Within r2SCAN, ZnGa2SiN4 in Pmm2 is found to have a formation energy of -0.71 eV per atom.
Within PBEsol, TiIrPtNi in Pmmm is found to have a formation energy of -0.72 eV per atom.
ReCoB2 in Amm2 was studied in HSE06, where its formation energy equals -0.15 eV per atom.
Within r2SCAN, ordered Ta1.5Nb0.5Ru3 in Amm2 is found to have a formation energy of -0.27 eV per atom.
Within r2SCAN+D3(BJ)+SOC, Rb2CaThSe4 in P2/m is found to have a formation energy of -1.97 eV per atom.
Within PBEsol, HfZrSb in C2/c is found to have a formation energy of -0.60 eV per atom.
ordered Ge0.4Si0.6 in Imma was studied in PET-OMAD-S (machine-learned potential), where its formation energy equals 0.01 eV per atom.
Ca2Al3Ge in P-6m2 was studied in HSE06 (remark: doubtful: it includes the strain energy of another functional's geometry), where its formation energy equals -0.33 eV per atom.
When Cs2ZrBr6 (Fm-3m) is measured, the formation enthalpy is -1665 kJ/mol, or -1.917 eV/atom (298 K). Within LDA, vacancy-ordered double perovskite Cs2ZrBr6 in Fm-3m (remark: doubtful: it includes the strain energy of another functional's geometry) is found to have a formation energy of -1.97 eV per atom.
Within vdW-DF3-opt2, CuAuS4Cl2 in C2 is found to have a formation energy of -0.30 eV per atom.
BaHgO2 in P63/mmc was studied in MACE-MPA-0 (machine-learned potential), where its formation energy equals -1.74 eV per atom.
Zr2AgAl in Pmmm was studied in LDA, where its formation energy equals -0.29 eV per atom.